First-principles data

We ran GFN1-xTB (tight binding) on PbSe2 (lead selenide) in Pa-3, #205 (+2.4% isotropic strain within the (111) plane) (remark: without LO-TO splitting) and found that its highest-frequency Γ mode without LO–TO splitting is 295 cm^-1.
When BaH2CdO2Cl2 in P3m1, #156 is calculated with TPSS, the m_e* is 0.48 m0.
When BeCd5Te6 (beryllium cadmium telluride) in R3, #146 is calculated with r2SCAN, the cell volume per atom is 32.8 Å3/atom.
We ran MGGAC on PdP2 in C2/c (-2.4% uniaxial strain along [001], other dimensions held) and found that its theoretical lowest direct bandgap is 1.114 eV.
When ordered NbRhSb0.25As0.75 in P-43m, #215 is calculated with r2SCAN, the D_calc is 8.607 g/cm^3, the avg. NN distance r_NN is 2.569 angstrom, the lattice parameter a is 6.018 angstrom and the average nearest-neighbor distance at the 4-coordinate As site is 2.570 angstrom.
When ReFeB2 (rhenium iron boride) in Amm2, #38 is calculated with HSE06, the DOS near E_F (about ±0.2 eV) is 0.331 states/eV per atom, the DOS spin polarization near E_F is -11.60 % and the largest local spin magnetic moment μ_spin is 2.935 μB.
When ordered K0.5Na0.5AuTe in Amm2, #38 is calculated with HSE06, the m_e* is 0.46 m0.
When MgAg2SiSe4 in I-42m is calculated with HSE06 (remark: without LO-TO splitting), the highest-frequency Γ mode without LO–TO splitting is 421 cm^-1.